First-principles data

[DD-RSH-CAM] wurtzite-derived Mg₂PN₃: computed excess of the smallest direct bandgap over the fundamental bandgap at the DD-RSH-CAM level = 0.86 eV
[DD-RSH-CAM] magnesium orthosilicate (Fd-3m): computed excess of the smallest direct bandgap over the fundamental bandgap at the DD-RSH-CAM level = 0.03 eV
[DD-RSH-CAM with spin-orbit coupling] Na₂HfGeO₅ (P4/nmm): computed excess of the smallest direct bandgap over the fundamental bandgap at the DD-RSH-CAM level = 0.03 eV
[DD-RSH-CAM with spin-orbit coupling] (As₂H₄)(H₂S)₆(As₄S₄)₄ (P-1): computed excess of the smallest direct bandgap over the fundamental bandgap at the DD-RSH-CAM level = 0.00 eV
[DD-RSH-CAM with spin-orbit coupling] Bi(HSeO₃)(SeO₃) (Cc): computed excess of the smallest direct bandgap over the fundamental bandgap at the DD-RSH-CAM level = 0.19 eV
[DD-RSH-CAM with spin-orbit coupling] Ba3Lu2O5Cl2 (I4/mmm): computed excess of the smallest direct bandgap over the fundamental bandgap at the DD-RSH-CAM level = 0.00 eV
[DD-RSH-CAM with spin-orbit coupling] Li₉MoN₅ (I-4): computed excess of the smallest direct bandgap over the fundamental bandgap at the DD-RSH-CAM level = 0.20 eV
[DD-RSH-CAM with spin-orbit coupling] Cs2AgLaCl6 (Fm-3m): computed excess of the smallest direct bandgap over the fundamental bandgap at the DD-RSH-CAM level = 0.28 eV
[DD-RSH-CAM with spin-orbit coupling] Ag₄AlTe₂I₃ (I-4m2): computed excess of the smallest direct bandgap over the fundamental bandgap at the DD-RSH-CAM level = 0.00 eV
[DD-RSH-CAM with spin-orbit coupling] Sn₅O₆ (P2₁/c): computed excess of the smallest direct bandgap over the fundamental bandgap at the DD-RSH-CAM level = 0.13 eV
[DD-RSH-CAM with spin-orbit coupling] Tl₃AgI₄ (Pmmn): computed excess of the smallest direct bandgap over the fundamental bandgap at the DD-RSH-CAM level = 0.12 eV
[DD-RSH-CAM with spin-orbit coupling] GaAl₃Te₅ (R32): computed excess of the smallest direct bandgap over the fundamental bandgap at the DD-RSH-CAM level = 0.05 eV
[DD-RSH-CAM with spin-orbit coupling] BaMgO₂ (P3₁21): computed excess of the smallest direct bandgap over the fundamental bandgap at the DD-RSH-CAM level = 0.11 eV
[DD-RSH-CAM with spin-orbit coupling] LiCaYMgS₄ (P2/m): computed excess of the smallest direct bandgap over the fundamental bandgap at the DD-RSH-CAM level = 0.00 eV
[DD-RSH-CAM with spin-orbit coupling] Al₂SbP (I-42d): computed excess of the smallest direct bandgap over the fundamental bandgap at the DD-RSH-CAM level = 0.00 eV
[DD-RSH-CAM with spin-orbit coupling] InAl₃N₄ (Pmn2₁): computed excess of the smallest direct bandgap over the fundamental bandgap at the DD-RSH-CAM level = 0.00 eV
[DD-RSH-CAM with spin-orbit coupling] Li₂AcInSe₄ (I-42m): computed excess of the smallest direct bandgap over the fundamental bandgap at the DD-RSH-CAM level = 0.42 eV
[DD-RSH-CAM with spin-orbit coupling] Th₂Ta₂O₉ (C222₁): computed excess of the smallest direct bandgap over the fundamental bandgap at the DD-RSH-CAM level = 0.00 eV
[DD-RSH-CAM with spin-orbit coupling] lanthanum hafnium oxide pyrochlore: computed excess of the smallest direct bandgap over the fundamental bandgap at the DD-RSH-CAM level = 0.00 eV
[DD-RSH-CAM] MgBe₃O₄ (I-42m): computed excess of the smallest direct bandgap over the fundamental bandgap at the DD-RSH-CAM level = 0.00 eV
[DD-RSH-CAM with spin-orbit coupling] tetraindium triselenide (Pnnm): computed excess of the smallest direct bandgap over the fundamental bandgap at the DD-RSH-CAM level = 0.02 eV
[DD-RSH-CAM with spin-orbit coupling] tristrontium tungstate (R-3): computed excess of the smallest direct bandgap over the fundamental bandgap at the DD-RSH-CAM level = 0.00 eV
[DD-RSH-CAM with spin-orbit coupling] Bi₃GaO₆ (Cmc2₁): computed excess of the smallest direct bandgap over the fundamental bandgap at the DD-RSH-CAM level = 0.12 eV
[DD-RSH-CAM with spin-orbit coupling] ZnSiTeO₆ (P312): computed excess of the smallest direct bandgap over the fundamental bandgap at the DD-RSH-CAM level = 0.16 eV